{"formula": "tetragonal SrSnTi2O6", "sg": "P4/mmm, No. 123", "xc": "SevenNet-0 (machine-learned potential)", "energy of formation [eV per atom]": -2.71}
{"formula": "GdPtGe3", "sg": "Cmmm", "xc": "PBE+U", "energy of formation [eV per atom]": -0.61}
{"formula": "rhombohedral TiNiSi4", "sg": "R-3m, No. 166", "xc": "DFT (PBE)", "energy of formation [eV per atom]": -0.34}
{"formula": "tetragonal CdMnTe2", "sg": "P4/mmm, No. 123", "xc": "DFT (PBEsol)", "remark": "not the ground state", "energy of formation [eV per atom]": -0.06}